calcium molybdate (I41/a), at 16 GPa
functional: DFT (r2SCAN)
remark: doubtful
hole eff. mass (directional harmonic avg.): 2.818 m0

MgHg3Se4 (Fmm2)
functional: ωB97X
theoretical E_gap: 4.80 eV

C10H6Br2AgI4N2 (P-1), at 2 GPa
functional: HSE06+D3(BJ)
remark: doubtful: the average over energy may be far from the value at the Fermi level itself, and can even change the other way
mean density of states in a window of roughly ±0.4 eV centred on E_F: 0.113 states/eV per atom

Zr3Nb2C4 (C2/m), lattice fixed to that of Ti3Nb2C4
functional: DFT-PBEsol
mean density of states in a window of roughly ±0.2 eV centred on E_F: 0.321 states/eV per atom

carbon tetrachloride (C2/c)
functional: r2SCAN+D3(BJ)
V/N: 25.0 Å3/atom

MgCoAu2B (P4/mmm), on the lattice of MgCoCu2B
functional: BEEF-vdW
net magnetic moment μ: 0.15 Bohr magnetons per atom

MoNi4 (R-3m)
functional: MACE-MPA-0 (machine-learned potential)
remark: without LO-TO splitting
ω_max(Γ): 252 cm^-1

Hf4Pt2In5 (P2/m)
functional: DFT (r2SCAN)
V/N: 21.0 Å3/atom

MnIr5Al4 (P4/mmm)
functional: MACE-MPA-0 (machine-learned potential)
V/N: 13.7 Å3/atom

Na2HgMnCl6 (R3)
functional: PBEsol+SOC
net magnetic moment μ: 0.50 Bohr magnetons per atom

Na2LiCu3Ge6 (R32)
functional: r2SCAN+rVV10
remark: doubtful: it includes the strain energy of another functional's geometry
E_form: 0.18 eV/atom

CaRuFeGe2 (I-4m2)
functional: PET-OMat-S (machine-learned potential)
lowest zone-centre optic mode frequency (negative when imaginary): 110.5 cm^-1

Ba2PbTe3 (P-3m1), +2% biaxial strain in the (0001) plane
functional: DFT (r2SCAN)
average electron effective mass: 0.30 m0

Mn5Fe2Co3 (P4/mmm), ε_biax = -1% in the (100) plane
functional: SevenNet-l3i5 (machine-learned potential)
strain energy: -0.555 meV atom⁻¹
⟨σ_∥⟩ (tension positive): 0.819 GPa

Mo6Ni7 (R-3m), +3% uniaxial strain along [1-100], other dimensions held
functional: DFT (r2SCAN)
mean density of states in a window of roughly ±0.4 eV centred on E_F: 1.177 states/eV per atom
strain energy: 12.15 meV atom⁻¹
uniaxial stress σ (positive in tension): 10.45 GPa

Zn4S2SeTe (P3m1), +1% uniaxial strain along [0001]
functional: SevenNet-0+D3(BJ) (machine-learned potential)
strain energy: 0.563 meV atom⁻¹
uniaxial stress σ (positive in tension): 0.807 GPa